GaAl2C in P63/mmc was studied in r²SCAN, where its cell parameter a equals 3.052 angstrom and its cell length c equals 13.22 angstrom.
Within MGGAC, a (11-20)-oriented slab of FrCrSe2 (~8 Å thick, indexed on the ordered crystal's axes) is found to have a net magnetization of 0.8 μ_B/atom.
TaV2Ge6 in C222 was studied in HISS, where its density of states within about 0.4 eV of the Fermi energy equals 0.277 states/eV per atom.
Within vdW-DF, FeIr3 in P4/mmm is found to have a density of states within about 0.4 eV of the Fermi energy of 1.061 states/eV per atom and a largest on-site spin moment of 2.387 μ_B.
InCuGa2O4 in P-6m2 was studied in SevenNet-0 (machine-learned potential) (remark: without LO-TO splitting), where its highest Γ-point phonon frequency equals 675 1/cm.
Li substituting for Zn (8-fold site) in Ca3Zn4 in C2/m (1 in 20) was studied in r2SCAN+SOC, where its density of states within about 0.4 eV of the Fermi energy equals 0.648 states/eV per atom.
A neutral Ni-on-As antisite in NiAsS in P213 (24-atom cell) was studied in rVV10, where its density of states within about 0.4 eV of the Fermi energy equals 0.586 states/eV per atom, its spin polarisation of the electronic states near the Fermi level equals -8.03 %, its net μ_spin per cell equals 1.476 μ_B and its largest on-site spin moment equals 0.754 μ_B.
A fluorine atom occupying a nitrogen lattice site (site 2 of 3) in Nb2MoN3 in P-6m2 (1/24 substitution) was studied in r²SCAN, where its density of states within about 0.4 eV of the Fermi energy equals 0.466 states/eV per atom.
Within LDA+U, GdZnAsO in P4/nmm is found to have a net magnetization of 1.8 μ_B/atom.
Within vdW-DF2, a neutral Sr interstitial in Cs2SrCdCl6 in Fm-3m (30-atom cell) (remark: doubtful: a missing or small moment may come from starting with too little spin, or none) is found to have a net μ_spin per cell of 0.000 μ_B and a largest on-site spin moment of 0.000 μ_B.
A neutral tungsten vacancy (site 2 of 3) in NbW3S3Se5 in Cm (24-atom supercell) was studied in rVV10 (remark: doubtful: the cell, or its vacuum, may be too small for this result), where its density of states within about 0.4 eV of the Fermi energy equals 0.198 states/eV per atom.
Within AM05, neutral rhodium on the zirconium site in Zr3IrRhAuZn3 in P3 (27-atom simulation cell, with respect to the elemental phases) (remark: doubtful: it includes the strain energy of another functional's geometry) is found to have a defect formation enthalpy ΔH_f of 1.8 eV.
Within PBEsol, the (100) surface of MgAuZn2 in I4/mmm (8.1 Å film) (remark: doubtful) is found to have a density of states within about 0.2 eV of the Fermi energy of 0.336 states/eV per atom.
LiCuAlGaSe4 in I-4 was studied in PET-MAD-S 1.6 (machine-learned potential), where its average volume per atom equals 22 Å^3/atom.
Within PBEsol, MoSi7C8 in I-4m2 is found to have a density of states within about 0.4 eV of the Fermi energy of 0.269 states/eV per atom, a spin polarisation of the electronic states near the Fermi level of -0.04 % and a largest on-site spin moment of 0.074 μ_B.
A neutral Cu-on-Co antisite in Y5Co2Cu in Fmmm (32-atom cell) was studied in LDA, where its density of states within about 0.4 eV of the Fermi energy equals 1.155 states/eV per atom.
The (001) surface of YbPtGe in Pnma (11.2 Å film) was studied in HSE06, where its E_vac − E_F equals 2.8 eV.
Within r²SCAN, a (11-20) film of Y4C2Te (about 7 Å thick (on the ordered crystal's own axes), with Se for the outermost Te) is found to have an E_vac − E_F of 2.7 eV.
Pb2SnSTeSe in Cmcm was studied in HSE06 (remark: doubtful: the cells may differ in a second way, such as a distortion that only some of them made, so their differences needn't come from the stated change), where its calculated E_gap equals 0.7 eV.
Within PBEsol, Sc4BiTe3 in Cmmm is found to have an average volume per atom of 25 Å^3/atom.
Within PET-OMat-S (machine-learned potential), a neutral aluminum vacancy in FeAl2 in Fddd (48-atom cell, Fe-rich growth conditions) is found to have a defect formation enthalpy ΔH_f of 1.1 eV.
A thallium atom occupying a gallium lattice site in Zr2Pt2GaBi in I-42d (1/4 substitution) was studied in r²SCAN, where its cell parameter a equals 6.384 angstrom, its cell length c equals 12.75 angstrom, its average nearest-neighbor distance at the 4-coordinate dopant site equals 2.812 angstrom and its change in average atomic volume equals 1.399 %.
Within LDA, Mg3IrAu2 in P4/mmm (remark: doubtful: it includes the strain energy of another functional's geometry) is found to have an E_form of -0.5 eV per atom.
Neutral sulfur on the selenium site in CdZn3S3Se in Cm (32-atom simulation cell, with respect to the elemental phases) was studied in HSE06, where its defect formation enthalpy ΔH_f equals -0.1 eV.
Within r²SCAN, ScTiCo4Ga6 in Amm2 is found to have an E_form of -0.3 eV per atom.
Within LDA, the (110) Heusler Zr2TiAl surface (thickness t = 9.5 Å) is found to have a net magnetization of 0.2 μ_B/atom.
the (110) Ti3IrO surface in Cmcm (thickness t = 11.4 Å) was studied in HSE12s, where its calculated E_gap equals 0.0 eV.
Within r²SCAN, Be substituting for Al in Ga2AlBAs4 in P-42m (1 in 8) is found to have a cell parameter a of 5.446 angstrom, a cell length c of 5.425 angstrom, an average nearest-neighbor distance at the 4-coordinate dopant site of 2.271 angstrom and a change in average atomic volume of -0.940 %.
the (010) Rh2O3(II)-type In2O3 surface (thickness t = 8.3 Å) was studied in r²SCAN, where its calculated E_gap equals 0.7 eV. As measured, bulk In2O3 (cubic bixbyite, Ia-3) has an optical gap of 3.75 eV.
Within r2SCAN+rVV10, a sheet of Mo5Se8Te2 is found to have an electron affinity χ of 3.8 eV.
Within LDA, Ru3IrCo3 in P3m1 is found to have a density of states within about 0.4 eV of the Fermi energy of 1.149 states/eV per atom, a spin polarisation of the electronic states near the Fermi level of -8.70 % and a largest on-site spin moment of 1.620 μ_B.
Within PET-MAD-S 1.6 (machine-learned potential), Tl2GeF6 in Fm-3m is found to have a Hill shear modulus of 11.77 GPa, a Hill Young's modulus E_H of 29.91 GPa, an elastic stiffness coefficient c11 of 37.35 GPa, an elastic stiffness coefficient c12 of 13.85 GPa, an elastic stiffness coefficient c44 of 11.79 GPa and a Poisson's ratio (Hill) of 0.270.